Simulation summary

Within LC-ωPBE-D3(BJ)/SMD//B3LYP-D4 with no outer waters, the aqueous conversion of [Zn(C5H10NO2S)(H2O)3]⁺ (octahedral, singlet, ligand bound by 1 amine N, 1 carboxyl O and 1 thioether S) to [Zn(C5H10NO2S)(H2O)2]⁺ (square pyramidal, singlet, ligand bound by 1 amine N, 1 carboxyl O and 1 thioether S) (balanced by liquid water; ligand, in any protonation state: L-methioninate) (remark: not checked against measurements) is found to have a standard free energy change ΔG° at 25 °C of -1.7 kJ/mol. the aqueous conversion of [Ti(C3H2O4)(H2O)4]⁺ (octahedral, doublet, ligand bound by 2 carboxyl O) to [Ti(C3H3O4)(OH)(H2O)4]⁺ (octahedral, doublet, ligand bound by 1 carboxyl O, protonated at carboxyl O) (balanced by liquid water; ligand, in any protonation state: malonate) was studied in ωB97M-V/SMD//B3LYP-D4 with no outer waters (remark: not checked against measurements), where its standard free energy change ΔG° at 25 °C equals 14.1 kJ/mol. the aqueous conversion of [Au(C3H2O4)(OH)(H2O)] (square planar, singlet, ligand bound by 2 carboxyl O) to [Au(C3H3O4)(OH)2(H2O)] (square planar, singlet, ligand bound by 1 carboxyl O, protonated at carboxyl O) (balanced by liquid water; ligand, in any protonation state: malonate) was studied in ωB97M-V/SMD//B3LYP-D4 with no outer waters (remark: not checked against measurements), where its standard free energy change ΔG° at 25 °C equals 5.3 kJ/mol. the aqueous conversion of [Ge(C7H5O3)(OH)3(H2O)] (trigonal bipyramidal, singlet, ligand bound by 1 carboxyl O, protonated at phenolic O) to [Ge(C7H5O3)(OH)3] (tetrahedral, singlet, ligand bound by 1 carboxyl O, protonated at phenolic O) (balanced by liquid water; ligand, in any protonation state: salicylate) was studied in ωB97M-V/SMD//B3LYP-D4 with 12 explicit outer waters and a learned potential's vibrations (remark: not checked against measurements; unsure by about 10 kJ/mol), where its standard free energy change ΔG° at 25 °C equals 8.0 kJ/mol. Within r2SCAN-D4/SMD//B3LYP-D4 with no outer waters, the aqueous conversion of [Zn(C6H12NO4)(H2O)2]⁺ (distorted octahedral, singlet, ligand bound by 2 alcohol OH, 1 amine N and 1 carboxyl O, protonated at coordinated alcohol O ×2) to [Zn(C6H12NO4)(H2O)3]⁺ (octahedral, singlet, ligand bound by 1 alcohol OH, 1 amine N and 1 carboxyl O, protonated at alcohol O and coordinated alcohol O) (balanced by liquid water; ligand, in any protonation state: bicinate) (remark: not checked against measurements) is found to have a standard free energy change ΔG° at 25 °C of 17.3 kJ/mol. the aqueous conversion of [Mn(C3H4N2)2(H2O)5]²⁺ (pentagonal bipyramidal, sextet, ligand bound by 2 ring N, protonated at ring N ×2) to [Mn(C3H4N2)2(H2O)3]²⁺ (trigonal bipyramidal, sextet, ligand bound by 2 ring N, protonated at ring N ×2) (balanced by liquid water; ligand, in any protonation state: pyrazole) was studied in ωB97M-V/SMD//B3LYP-D4 with no outer waters (remark: not checked against measurements), where its standard free energy change ΔG° at 25 °C equals -4.9 kJ/mol. the aqueous conversion of [TiF2(OH)2(H2O)2]⁻ (distorted octahedral, doublet) to [TiF2(OH)2(H2O)]⁻ (trigonal bipyramidal, doublet) (liquid water as the balancing species) was studied in ωB97M-V/SMD//B3LYP-D4 with no outer waters (remark: not checked against measurements), where its standard free energy change ΔG° at 25 °C equals -0.3 kJ/mol. the aqueous conversion of [Ge(H3SiO4)2(OH)3]⁻ (trigonal bipyramidal, singlet, ligand bound by 2 O, protonated at O ×6) to [GeO(H3SiO4)2(OH)]⁻ (tetrahedral, singlet, ligand bound by 2 O, protonated at O ×6) (balanced by liquid water; ligand, in any protonation state: silicate) was studied in r2SCAN-D4/SMD//B3LYP-D4 with no outer waters (remark: not checked against measurements), where its standard free energy change ΔG° at 25 °C equals 11.0 kJ/mol. the aqueous conversion of [Hg(NH2OH)2(H2O)3]²⁺ (distorted square pyramidal, singlet, ligand bound by 2 amine N, protonated at O on N ×2) to [Hg(NH2OH)2(H2O)]²⁺ (T-shaped, singlet, ligand bound by 2 amine N, protonated at O on N ×2) (balanced by liquid water; ligand, in any protonation state: hydroxylamine) was studied in r2SCAN-D4/SMD//B3LYP-D4 with no outer waters (remark: not checked against measurements), where its standard free energy change ΔG° at 25 °C equals 21.4 kJ/mol. the aqueous conversion of [Ti(C3H5O3)(OH)(H2O)3]²⁺ (distorted octahedral, singlet, ligand bound by 1 alcohol O and 1 carboxyl O, protonated at carboxyl O) to [Ti(C3H5O3)(OH)(H2O)4]²⁺ (octahedral, singlet, ligand bound by 1 alcohol O, protonated at carboxyl O) (balanced by liquid water; ligand, in any protonation state: L-lactate) was studied in r2SCAN-D4/SMD//B3LYP-D4 with no outer waters (remark: not checked against measurements), where its standard free energy change ΔG° at 25 °C equals 4.9 kJ/mol. Within ωB97M-V/SMD//B3LYP-D4 with no outer waters, the aqueous conversion of [Pb(C3H4N2)2(H2O)2]²⁺ (distorted seesaw, singlet, ligand bound by 2 ring N, protonated at ring N ×2) to [Pb(C3H4N2)2(H2O)]²⁺ (trigonal pyramidal, singlet, ligand bound by 2 ring N, protonated at ring N ×2) (balanced by liquid water; ligand, in any protonation state: imidazole) (remark: not checked against measurements) is found to have a standard free energy change ΔG° at 25 °C of -2.0 kJ/mol. the aqueous conversion of [Mn(C2H5NO2)(OH)(H2O)4]²⁺ (octahedral, quintet, ligand bound by 1 carboxyl O, protonated at amine N) to [Mn(C2H4NO2)(H2O)4]²⁺ (octahedral, quintet, ligand bound by 1 amine N and 1 carboxyl O) (balanced by liquid water; ligand, in any protonation state: glycinate) was studied in ωB97M-V/SMD//B3LYP-D4 with 12 explicit outer waters and a learned potential's vibrations (remark: not checked against measurements; unsure by about 10 kJ/mol), where its standard free energy change ΔG° at 25 °C equals 12.0 kJ/mol. Within PBE0-D3(BJ)/SMD//B3LYP-D4 with no outer waters, the aqueous conversion of [Hf(C6H8N3O2)(OH)3(H2O)] (capped octahedral, singlet, ligand bound by 1 amine N, 1 carboxyl O and 1 ring N, protonated at ring N) to [Hf(C6H8N3O2)(OH)3] (octahedral, singlet, ligand bound by 1 amine N, 1 carboxyl O and 1 ring N, protonated at ring N) (balanced by liquid water; ligand, in any protonation state: L-histidinate) (remark: not checked against measurements) is found to have a standard free energy change ΔG° at 25 °C of -24.8 kJ/mol. the aqueous conversion of [Bi(C2H3O2)2(H2O)5]⁺ (distorted dodecahedral, singlet, ligand bound by 3 carboxyl O) to [Bi(C2H3O2)2(H2O)4]⁺ (dodecahedral, singlet, ligand bound by 4 carboxyl O) (balanced by liquid water; ligand, in any protonation state: acetate) was studied in LC-ωPBE-D3(BJ)/SMD//B3LYP-D4 with no outer waters (remark: not checked against measurements), where its standard free energy change ΔG° at 25 °C equals -17.1 kJ/mol. the aqueous conversion of [Ce(C4H4O5)(H2O)6]⁺ (capped square antiprismatic, doublet, ligand bound by 1 alcohol OH and 2 carboxyl O, protonated at coordinated alcohol O) to [Ce(C4H4O5)(H2O)7]⁺ (dodecahedral, doublet, ligand bound by 1 carboxyl O, protonated at alcohol O) (balanced by liquid water; ligand, in any protonation state: L-malate) was studied in ωB97M-V/SMD//B3LYP-D4 with 12 explicit outer waters and a learned potential's vibrations (remark: not checked against measurements; unsure by about 10 kJ/mol), where its standard free energy change ΔG° at 25 °C equals 25.0 kJ/mol. Within LC-ωPBE-D3(BJ)/SMD//B3LYP-D4 with no outer waters, the aqueous conversion of [Hf(C2H4NO2)(OH)2(H2O)3]⁺ (pentagonal bipyramidal, singlet, ligand bound by 1 amine N and 1 carboxyl O) to [Hf(C2H5NO2)(OH)3(H2O)]⁺ (octahedral, singlet, ligand bound by 2 carboxyl O, protonated at amine N) (balanced by liquid water; ligand, in any protonation state: glycinate) (remark: not checked against measurements) is found to have a standard free energy change ΔG° at 25 °C of 2.4 kJ/mol.